Calculated properties

aqueous cleavage of the Si-O bond of Si(OH)3-OC2H5 (a cluster model of deposited SiO2) by water (helped by H3PO4), 3 extra explicit H2O, [etchant] = 1 M, associative pathway by ωB97M-V/SMD//B3LYP-D4 (remark: this method missed its lab check; in ωB97M-V/SMD it lies below a neighboring minimum, so is no barrier from that side) => ΔG_TS1 referenced to the separate reactants (Si–O bond making and H transfer, T = 25 °C) 59.4 kJ mol⁻¹, free energy of the third transition state (Si-O bond breaking) with respect to the isolated reactants at 25 °C 63.0 kJ mol⁻¹
the aqueous cleavage of the Ga-O bond of Ga(OH)2(H2O)-OGa(OH)2(H2O) (a cluster model of Ga2O3) by HO2⁻ (keeping its O-O bond), 3 further explicit waters, etchant at 1 mol/L, a path on which the metal first binds the new group by LC-ωPBE-D3(BJ)/SMD//B3LYP-D4 (remark: this method missed its lab check; includes the metal's uptake of water; the metal may hold too few waters; forms with a further bridge, which can be much lower, were left out) => ΔG_TS1 referenced to the separate reactants (Ga–O bond making and H transfer, T = 25 °C) -8.9 kJ mol⁻¹, ΔG(separated reactants → intermediate) at 25 °C, with the bond still intact and a new ligand other than water on the metal -47.2 kJ mol⁻¹, ΔG‡(TS2) with respect to the separated reactants for Ga–O bond scission at 25 °C -11.3 kJ mol⁻¹
the aqueous cleavage of the Si-O bond of Si(CH2OH)(OH)2-OSiH3 (a cluster model of a low-k film or a silane's monolayer) by H3PO4, 3 further explicit waters, etchant at 1 mol/L, associative path by ωB97M-V/SMD//B3LYP-D4 (remark: this method missed its lab check; in ωB97M-V/SMD it lies below a neighboring minimum, so is no barrier from that side) => relative Gibbs energy of TS1 (Si-O formation, 25 °C, separated reactants taken as zero) 50.9 kJ mol⁻¹
aqueous-phase oxidation of SiH2(OH)-GeH3 (a model cluster for SiGe) with H2SO5 at the Si-Ge bond, microsolvated by 3 additional waters, 1 M etchant with its components preassociated, oxidation via a stepwise route by ωB97M-V/SMD//B3LYP-D4 (remark: this method missed its lab check; no saddle was found, so a constrained structure stands in for it) => G(TS1) − ΣG(isolated reactants) at 25 °C (Si–O bond formation and 2 H transfers) 59.2 kJ mol⁻¹
hydrolytic cleavage of the Si–O bond in aqueous Si(OH)F2-OH, pure water, 3 explicit water molecules added, via the associative pathway by ωB97M-V/C-PCM//B3LYP-D4 (remark: this method missed its lab check; the vibrations don't confirm a saddle) => relative Gibbs energy of TS1 (Si-O formation, 25 °C, separated reactants taken as zero) 28.5 kJ mol⁻¹, Gibbs free energy of the fourth transition state (Si-O bond cleavage) relative to the separated reactants at 25 °C 27.9 kJ mol⁻¹
Si(OH)2F–OSi(OH)3 + H2O (aqueous Si–O cleavage assisted by HF, SiO2 cluster model), 3 extra explicit H2O, [etchant] = 1 M, associative pathway by ωB97M-V/C-PCM//B3LYP-D4 (remark: this method missed its lab check) => ΔG_TS1 referenced to the separate reactants (Si–O bond making and H transfer, T = 25 °C) 73.3 kJ mol⁻¹, relative Gibbs energy of intermediate 1 (adduct, 25 °C, separated reactants = 0) 48.3 kJ mol⁻¹, TS2 free energy referenced to the free reactants (H-transfer step, T = 25 °C) 63.1 kJ mol⁻¹, ΔG of the second intermediate vs. separated reactants (adduct, 25 °C) 57.0 kJ mol⁻¹, free energy of the third transition state (Si-O bond breaking) with respect to the isolated reactants at 25 °C 62.8 kJ mol⁻¹
the aqueous oxidation of the Si-C bond of Si(OH)2F-CH2SiH3 (a cluster model of SiC or SiCO) by peracetic acid, 3 further explicit waters, etchant at 1 mol/L, multistep oxidation by r²SCAN-D4/SMD//B3LYP-D4 (remark: this method missed its lab check; in ωB97M-V/SMD it lies below a neighboring minimum, so is no barrier from that side) => ΔG_TS1 referenced to the separate reactants (Si–O bond making and H transfer, T = 25 °C) 50.1 kJ mol⁻¹
aqueous H2O2 + HCl oxidation of the Si–H bond of SiF3-H, microsolvated by 3 additional waters, 1 M etchant with its components preassociated, oxidation via a stepwise route by ωB97M-V/C-PCM//B3LYP-D4 (remark: this method missed its lab check; in ωB97M-V/SMD it lies below a neighboring minimum, so is no barrier from that side) => ΔG_TS1 referenced to the separate reactants (Si–O bond making and H transfer, T = 25 °C) 48.6 kJ mol⁻¹
the aqueous cleavage of the Si-P bond of SiF3-PH2 (a cluster model of phosphorus-doped silicon) by F⁻, 3 further explicit waters, etchant at 1 mol/L, associative path by PBE0-D3(BJ)/SMD//B3LYP-D4 (remark: this method missed its lab check; no saddle was found, so a constrained structure stands in for it; in ωB97M-V/SMD it lies below a neighboring minimum, so is no barrier from that side) => relative Gibbs energy of TS1 (Si-F formation, 25 °C, separated reactants taken as zero) 36.4 kJ mol⁻¹
Si–Si bond-breaking reaction of NH4⁺/F⁻ with SiF3-SiH3, a cluster model for silicon, in water, microsolvated by 3 additional H2O, c(preassociated etchant) = 1 mol/L, associative path by LC-ωPBE-D3(BJ)/SMD//B3LYP-D4 (remark: this method missed its lab check; no saddle was found, so a constrained structure stands in for it) => relative Gibbs energy of TS1 (Si-F formation, 25 °C, separated reactants taken as zero) 30.5 kJ mol⁻¹
aqueous cleavage of the Hf-N bond of Hf(NH2)3-NHHf(NH2)3 (a cluster model of a nitrogen-rich nitride of Hf) by H2O2 (keeping its O-O bond), extra explicit waters: 3, etchant: 1 M, path: new group binds to the metal first by ωB97M-V/SMD//B3LYP-D4 (remark: this method missed its lab check; in ωB97M-V/SMD it lies below a neighboring minimum, so is no barrier from that side; includes the metal's uptake of water; the metal may hold too few waters; forms with a further bridge, which can be much lower, were left out) => relative Gibbs energy of TS1 (Hf-O formation, 25 °C, separated reactants taken as zero) -332.2 kJ mol⁻¹
F⁻-mediated scission, with NH4⁺ present, of the Ge-Ge σ bond in Ge(GeH3)2(OH)-GeH3 in water (cluster model of germanium), extra explicit H2O: 3, etchant: 1 mol/L, preassociated, pathway: direct, no adduct by ωB97M-V/SMD//B3LYP-D4 (remark: this method missed its lab check; no saddle was found, so a constrained structure stands in for it) => ΔG‡ of the first step (concerted Ge–F formation and Ge–Ge cleavage) measured from the separated reactants at 25 °C 112.6 kJ mol⁻¹
acid hydrolysis of the Si–O bond in the SiO2 cluster model Si(OSiH3)F2-OSiH3 by aqueous H3O⁺, 1 further explicit water, etchant at 1 mol/L, associative path by r²SCAN-D4/SMD//B3LYP-D4 (remark: this method missed its lab check; in ωB97M-V/SMD it lies below a neighboring minimum, so is no barrier from that side; with so few waters the separated reactants lie too high, so the etchant seems too reactive) => relative Gibbs energy of TS1 (Si-O formation, 25 °C, separated reactants taken as zero) 89.9 kJ mol⁻¹
Hf–O bond-breaking reaction in the etching of HfO2 by aqueous HF2⁻ with NH4⁺, modeled by the Hf(OH)3-OHf(OH)3 cluster, extra explicit H2O: 3, etchant: 1 mol/L, preassociated, pathway: metal binds incoming ligand first by PBE0-D3(BJ)/SMD//B3LYP-D4 (remark: this method missed its lab check; no saddle was found, so a constrained structure stands in for it; includes the metal's uptake of water; the metal may hold too few waters; forms with a further bridge, which can be much lower, were left out) => relative Gibbs energy of TS1 (Hf-F formation, 25 °C, separated reactants taken as zero) -56.9 kJ mol⁻¹
the aqueous cleavage of the Si-H bond of Si(SiH3)F2-H (a cluster model of silicon) by HF with H3O⁺, 3 further explicit waters, etchant at 1 mol/L, its parts already together, associative path by PBE0-D3(BJ)/SMD//B3LYP-D4 (remark: this method missed its lab check; in ωB97M-V/SMD it lies below a neighboring minimum, so is no barrier from that side) => ΔG_TS1 referenced to the separate reactants (Si–F bond making and H transfer, T = 25 °C) 38.1 kJ mol⁻¹
the aqueous cleavage of the Si-C bond of SiF3-CH2CH2SiH3 (a cluster model of SiC or SiCO) by OH⁻, 3 further explicit waters, etchant at 1 mol/L, associative path by PBE0-D3(BJ)/SMD//B3LYP-D4 (remark: this method missed its lab check; no saddle was found, so a constrained structure stands in for it) => ΔG_TS1 referenced to the separate reactants (Si–O bond making and H transfer, T = 25 °C) 38.1 kJ mol⁻¹
aq. HO2⁻ oxidation of Si(SiH3)F2-SiH3 (Si-Si bond, Si cluster model), 4 additional explicit water molecules, 1 M etchant, stepwise oxidation by LC-ωPBE-D3(BJ)/SMD//B3LYP-D4 (remark: this method missed its lab check; no saddle was found, so a constrained structure stands in for it; in ωB97M-V/SMD it lies below a neighboring minimum, so is no barrier from that side) => relative Gibbs energy of TS1 (Si-O formation, 25 °C, separated reactants taken as zero) 19.8 kJ mol⁻¹
aqueous-phase Si–Ge bond scission by HF + H3O⁺ in the SiGe model cluster SiH2(GeH3)-GeH3, microsolvated by 3 additional H2O, c(preassociated etchant) = 1 mol/L, associative path by r²SCAN-D4/SMD//B3LYP-D4 (remark: this method missed its lab check; no saddle was found, so a constrained structure stands in for it) => ΔG_TS1 referenced to the separate reactants (Si–F bond making and H transfer, T = 25 °C) 112.0 kJ mol⁻¹
NH3-assisted aqueous-phase reaction GeH(GeH3)(OH)-GeH3 + H2O (Ge–Ge cleavage, Ge cluster model), 3 extra explicit H2O, [etchant] = 1 M, associative pathway by ωB97M-V/C-PCM//B3LYP-D4 (remark: this method missed its lab check; in ωB97M-V/SMD it lies below a neighboring minimum, so is no barrier from that side) => ΔG_TS1 referenced to the separate reactants (Ge–O bond making and H transfer, T = 25 °C) 53.4 kJ mol⁻¹
aqueous Mo-O scission with NH3 as the etching species (MoO2(OH)-OMoO2OH cluster for MoO3), extra explicit waters: 3, etchant: 1 M, path: new group binds to the metal first by LC-ωPBE-D3(BJ)/SMD//B3LYP-D4 (remark: this method missed its lab check; includes the metal's uptake of water; the metal may hold too few waters; forms with a further bridge, which can be much lower, were left out) => ΔG_TS1 referenced to the separate reactants (Mo–N bond making and H transfer, T = 25 °C) 16.2 kJ mol⁻¹, ΔG(separated reactants → intermediate) at 25 °C, with the bond still intact and a new ligand other than water on the metal -35.7 kJ mol⁻¹, product-complex free energy at 25 °C, referenced to the free reactants -12.4 kJ mol⁻¹
the aqueous oxidation of the Si-Si bond of SiH(OH)-SiH2 in the ring SiH(OH)(SiH2)3 (a cluster model of amorphous silicon) by H2O2, 3 further explicit waters, etchant at 1 mol/L, multistep oxidation by PBE0-D3(BJ)/SMD//B3LYP-D4 (remark: this method missed its lab check; in ωB97M-V/SMD it lies below a neighboring minimum, so is no barrier from that side) => ΔG_TS1 referenced to the separate reactants (Si–O bond making and H transfer, T = 25 °C) 51.7 kJ mol⁻¹
Si–Si bond cleavage in SiH(SiH3)F-SiH3 (a cluster model of silicon) via acid hydrolysis with aqueous H3O⁺, 3 extra explicit H2O, [etchant] = 1 M, associative pathway by r²SCAN-D4/SMD//B3LYP-D4 (remark: this method missed its lab check; no saddle was found, so a constrained structure stands in for it; probably too high, as the hydronium must stay beside the bond) => relative Gibbs energy of TS1 (Si-O formation, 25 °C, separated reactants taken as zero) 74.0 kJ mol⁻¹
aqueous Hf-O scission with H3PO4 as the etching species (Hf(OH)3-OHf(OH)3 cluster for HfO2), +1 explicit H₂O, etchant 1 mol/L, metal coordinates the incoming group first by ωB97M-V/C-PCM//B3LYP-D4 (remark: this method missed its lab check; in ωB97M-V/SMD it lies below a neighboring minimum, so is no barrier from that side; includes the metal's uptake of water; the metal may hold too few waters; forms with a further bridge, which can be much lower, were left out) => relative Gibbs energy of TS1 (Hf-O formation, 25 °C, separated reactants taken as zero) -60.3 kJ mol⁻¹
the aqueous cleavage of the Sc-N bond of Sc(OH)2(H2O)-NHSc(OH)2(H2O) (a cluster model of ScN) by HCl, 3 further explicit waters, etchant at 1 mol/L, its parts already together, a path on which the metal first binds the new group by r²SCAN-D4/SMD//B3LYP-D4 (remark: this method missed its lab check; includes the metal's uptake of water; the metal may hold too few waters; forms with a further bridge, which can be much lower, were left out) => relative Gibbs energy of TS1 (Sc-Cl formation, 25 °C, separated reactants taken as zero) -81.4 kJ mol⁻¹, product-complex free energy at 25 °C, referenced to the free reactants -176.3 kJ mol⁻¹